crystal  symmetry  method  cell volume per atom [Å³/atom]
Ni₂Sr₂Sb₂N  #2  r²SCAN  21.8